{"compound": "F dopant at the O site of amorphous In-Zn-O with cation ratio In:Zn = 2:1", "system": "former O site (4 × In, originally 2.05, 2.10, 2.20, 2.34 Å), EF at CB edge, vs. 1/2 F2 and 1/2 O2", "method": "HISS", "remark": "a learned potential made the glass; not checked against measurements; one site in one model", "defect formation energy, q = +1 [eV]": -1.87}
{"compound": "cyclic adsorbate cyclo[C(CH3)CH2CH2CH2CH2] on a Pt(111) slab", "method": "rev-vdW-DF2", "remark": "this method missed its lab check", "formation energy referenced to gas-phase CH4 and H2 [eV]": 3.65}
{"compound": "Ru(0001) with adsorbed CHCCHCC", "method": "optB88-vdW//rev-vdW-DF2", "remark": "the same calculation in rev-vdW-DF2 missed its lab check", "formation energy referenced to gas-phase CH4 and H2 [eV]": 5.38}
{"compound": "interstitial H in amorphous In-Zn oxide (In:Zn = 1:1)", "system": "mean over sites, Fermi level at the conduction band minimum, against ½H2", "method": "HSE06 (relaxed in HSE06)", "remark": "a learned potential made the glass; not checked against measurements; some of its traps are shallow in r2SCAN, and may ionise in a larger cell", "defect formation energy, q = -1 [eV]": 0.77, "formation energy of the defect with charge -1 (non-hydride configurations excluded at charge -1) [eV]": 1.30}
{"compound": "STHs (O-O peroxide defect, q = +2) in a-In-Ga-O (In/Ga = 1/1)", "system": "on atoms within a few Å of an O site at the top of the valence band, originally bonded to In at 2.00 Å, In at 2.04 Å, Fermi level at the conduction band minimum, against the perfect film", "method": "HISS", "remark": "a learned potential made the glass; not checked against measurements, and a related check on crystals missed; one site in one model; includes a lasting rearrangement of the glass", "defect formation energy, q = +2 [eV]": 4.07}
{"compound": "interstitially incorporated C close to where the SiO2 film meets the 4H-SiC(1-100) substrate", "system": "0.2 Å into the 4H-SiC from interface 1, bonded to 1 C + 1 O at charge +2, bonded to 1 C + 1 O + 1 Si at charge -4, Fermi level at the VBM of 4H-SiC, against graphite", "method": "DFT-HSE06", "remark": "one site in one model; includes a wider rearrangement of the stack; its depth differs with its charge; not checked against measurements", "formation energy (q = +2) [eV]": -0.08, "formation energy (q = -1) [eV]": 4.00, "formation energy (q = -2) [eV]": 7.47}
{"compound": "Ti(cyclo[CCHCHCHCH])(N(CH3)2)3 adsorbed on Si-terminated C49-TiSi2(021) (axes a < c < b)", "method": "r2SCAN+rVV10//rev-vdW-DF2", "remark": "the same calculation in rev-vdW-DF2 missed its lab check", "E_f (vs. Ti(s), CH4(g), NH3(g), H2(g)) [eV]": 9.08}
{"compound": "MoI2 adsorbed on Mo/Si-terminated tetragonal MoSi2(110)", "method": "r2SCAN+rVV10//rev-vdW-DF2", "remark": "the same calculation in rev-vdW-DF2 missed its lab check", "ΔEf (vs. Mo(s), HI(g), H2(g)) [eV]": -3.05}
{"compound": "oxygen interstitial defect in amorphous In-Ga-Zn oxide of metal composition In:Ga:Zn = 1:1:2", "system": "at a site where it rests at charge 0 as a peroxide ion, with O bonded to Ga at 2.14 Å, Zn at 2.16 Å, In at 2.22 Å, and O bonded to Ga at 1.91 Å, Zn at 2.10 Å, Zn at 2.11 Å, Fermi level at the conduction band minimum, against ½O2", "method": "HSE06 (relaxed in HSE06)", "remark": "a learned potential made the glass; not checked against measurements, and a related check on crystals missed; one site in one model", "defect formation energy, q = 0 [eV]": 1.20, "defect formation energy, q = -1 [eV]": 0.70, "defect formation energy, q = -2 [eV]": -0.59}
{"compound": "HCO adsorbed on Si-terminated NiSi2(111)", "method": "r2SCAN+rVV10//rev-vdW-DF2", "remark": "the same calculation in rev-vdW-DF2 missed its lab check", "formation energy relative to CH4(g), H2O(g) and H2(g) [eV]": 1.90}
{"compound": "atomic H adsorbed on Rh(111) precovered with 13.9 H per nm²", "system": "1.01 nm² cell", "method": "optB88-vdW//rev-vdW-DF2", "remark": "the same calculation in rev-vdW-DF2 missed its lab check on clean surfaces", "formation energy referenced to gas-phase H2 [eV]": -0.40, "change in adsorption energy relative to the clean surface (positive = weaker binding) [eV]": 0.06}
{"compound": "chlorine interstitial defect in amorphous In-Ga-Zn oxide of metal composition In:Ga:Zn = 2:1:1", "system": "form at this site for q = -1: chloride ion, bonds: Cl–Zn 2.33 Å and Cl–Zn 2.60 Å, EC − EF = 0 eV, reference: ½Cl2", "method": "DFT-r2SCAN", "remark": "a learned potential made the glass; not checked against measurements; one site in one model", "defect formation energy, q = -1 [eV]": -1.27}
{"compound": "C2* on Co/Si-terminated CoSi2(110)", "method": "r2SCAN+rVV10//rev-vdW-DF2", "remark": "the same calculation in rev-vdW-DF2 missed its lab check", "formation energy referenced to gas-phase CH4 and H2 [eV]": 3.99}
{"compound": "cyclo[CCHCHCHCH] adsorbed on Si-terminated TiSi(210) (axes b < c < a)", "method": "r2SCAN+rVV10//rev-vdW-DF2", "remark": "the same calculation in rev-vdW-DF2 missed its lab check", "formation energy referenced to gas-phase CH4 and H2 [eV]": 5.58}
{"compound": "interstitial H near the interface of pseudomorphic Si on Si0.75Ge0.25(001)", "system": "1.3 Å into the Si from interface 1, bonded to 2 Si at charge +1, bonded to 1 Si at charge -1, Fermi level at the VBM of Si0.75Ge0.25, against H2 molecules", "method": "HISS", "remark": "one site in one model; not checked against measurements", "formation energy (q = +1) [eV]": 0.85, "formation energy (q = 0) [eV]": 1.79, "formation energy (q = -1) [eV]": 2.52}
{"compound": "N_O in amorphous In-Ga-Zn-O (In:Ga:Zn = 3:1:2)", "system": "O site originally coordinated by three In at 2.03, 2.05 and 2.08 Å, Fermi level at the CBM, relative to ½N2 and ½O2", "method": "HISS", "remark": "a learned potential made the glass; not checked against measurements, and a related check on crystals missed; one site in one model", "defect formation energy, q = +1 [eV]": 7.01, "defect formation energy, q = -1 [eV]": 4.41}
{"compound": "AlCl3I* on Al/Sc-terminated Al3Sc(111)", "method": "optB88-vdW//rev-vdW-DF2", "remark": "the same calculation in rev-vdW-DF2 missed its lab check", "E_f (vs. Al(s), HCl(g), HI(g), H2(g)) [eV]": -6.49}
{"compound": "amorphous InGaZnO4 with an O vacancy, quenched at a rate of 270 K/ps", "system": "average over sites, Fermi energy at the conduction band bottom, with respect to ½O2", "method": "DFT-r2SCAN", "remark": "a learned potential made the glass; not checked against measurements; some of its traps are shallow in r2SCAN, and may ionise in a larger cell", "defect formation energy, q = 0 [eV]": 3.66}
{"compound": "tetragonal WSi2(112) slab, Si-terminated, with adsorbed atomic B", "method": "r2SCAN+rVV10//rev-vdW-DF2", "remark": "the same calculation in rev-vdW-DF2 missed its lab check; an adsorbed atom has sunk below the surface", "formation energy referenced to gas-phase BH3 and H2 [eV]": -0.42}
{"compound": "hydrogen at an interstitial site near the junction of orthorhombic-phase Hf0.5Zr0.5O2(100) and amorphous SiO2", "system": "2.7 Å into the amorphous SiO2 from interface 2, bonded to 1 O at charge +1, bonded to 1 Si + 1 Zr at charge -1, Fermi level at the VBM of orthorhombic Hf0.5Zr0.5O2, against H2 molecules", "method": "HISS", "remark": "one site in one model; not checked against measurements", "formation energy (q = 0) [eV]": 2.26}
{"compound": "Mo(HBr)(NH2)Br2 on β-Mo2N(001) with both Mo and N atoms in the terminating layer", "method": "optB88-vdW//rev-vdW-DF2", "remark": "the same calculation in rev-vdW-DF2 missed its lab check; some starts fell apart, so it may be short-lived", "E_f (vs. Mo(s), HBr(g), NH3(g), H2(g)) [eV]": -4.69}
{"compound": "SiI3* on Ni/Si-terminated NiSi(111)", "method": "RPBE//rev-vdW-DF2", "remark": "the same calculation in rev-vdW-DF2 missed its lab check", "formation energy relative to HI(g), SiH4(g) and H2(g) [eV]": -2.32}
{"compound": "oxygen interstitial defect in amorphous In-Ga-Zn oxide of metal composition In:Ga:Zn = 2:1:2", "system": "at a site where it rests at charge 0 as a peroxide ion, with O bonded to Ga at 1.93 Å, In at 2.32 Å, In at 2.50 Å, and O bonded to Ga at 1.99 Å, Zn at 2.05 Å, Fermi level at the conduction band minimum, against ½O2", "method": "HSE06 (relaxed in HSE06)", "remark": "a learned potential made the glass; not checked against measurements, and a related check on crystals missed; one site in one model; includes a lasting rearrangement of the glass", "defect formation energy, q = -1 [eV]": 0.64, "defect formation energy, q = -2 [eV]": -0.51}
{"compound": "MeCp adsorbed on Si-terminated ZrSi2(021) (axes c < a < b)", "method": "RPBE//rev-vdW-DF2", "remark": "the same calculation in rev-vdW-DF2 missed its lab check", "formation energy referenced to gas-phase CH4 and H2 [eV]": 7.21}
{"compound": "PF* on Co/Si-terminated CoSi(100)", "method": "optB88-vdW//rev-vdW-DF2", "remark": "the same calculation in rev-vdW-DF2 missed its lab check", "formation energy relative to HF(g), PH3(g) and H2(g) [eV]": -1.13}
{"compound": "F on O's site in amorphous In-Ga-Zn oxide (In:Ga:Zn = 5:1:3)", "system": "at an O site originally bonded to Ga at 1.79 Å, Zn at 1.88 Å, In at 2.10 Å, Fermi level at the conduction band minimum, against ½F2 and ½O2", "method": "HSE06 (relaxed in HSE06)", "remark": "a learned potential made the glass; not checked against measurements; one site in one model", "defect formation energy, q = +1 [eV]": -1.25}
{"compound": "amorphous Ga-Zn-O (Ga:Zn = 2:1) containing one interstitial N2 molecule", "system": "next to a void, where at charge 0 it settles as molecular N2, both N atoms lacking metal bonds, Fermi level at the bottom of the conduction band, N2 gas as the reference state", "method": "DD-PBE0", "remark": "a learned potential made the glass; not checked against measurements; without dispersion; one site in one model", "defect formation energy, q = 0 [eV]": 0.31}
{"compound": "Mo(111) with adsorbed MoO2(CH3)Cl", "method": "r2SCAN+rVV10//rev-vdW-DF2", "remark": "the same calculation in rev-vdW-DF2 missed its lab check; some starts fell apart, so it may be short-lived", "ΔEf (vs. Mo(s), CH4(g), HCl(g), H2O(g), H2(g)) [eV]": -5.24}
{"compound": "atomic Al adsorbed on Al-terminated θ-CuAl2(001) precovered with 8.2 N per nm²", "system": "1.46 nm² cell", "method": "rev-vdW-DF2", "remark": "this method missed its lab check on clean surfaces; the surface itself rearranges; the layer rearranges into a higher form than its reference, and a lower one may exist; an adsorbed atom has sunk below the surface; the search may have missed a lower arrangement of the layer; may include a further rebuilding of the surface", "formation energy referenced to solid Al [eV]": -0.22, "change in adsorption energy relative to the clean surface (positive = weaker binding) [eV]": -0.28}
{"compound": "Ta(NH3)I adsorbate on an ε-TaN(10-11) slab with N termination", "method": "optB88-vdW//rev-vdW-DF2", "remark": "the same calculation in rev-vdW-DF2 missed its lab check", "E_f (vs. Ta(s), HI(g), NH3(g), H2(g)) [eV]": -2.88}
{"compound": "fluorine interstitial defect in amorphous In-Ga-Zn oxide of metal composition In:Ga:Zn = 1:3:6", "system": "at a site where it rests at charge -1 as a fluoride ion, with F bonded to Zn at 2.07 Å, Ga at 2.17 Å, In at 2.26 Å, Zn at 2.27 Å, Fermi level at the conduction band minimum, against ½F2", "method": "DD-PBE0", "remark": "a learned potential made the glass; not checked against measurements; one site in one model", "defect formation energy, q = -1 [eV]": -3.74}
{"compound": "CNC(CH3)NC adsorbed on Co(0001)", "method": "RPBE//rev-vdW-DF2", "remark": "the same calculation in rev-vdW-DF2 missed its lab check", "formation energy relative to CH4(g), NH3(g) and H2(g) [eV]": 6.91}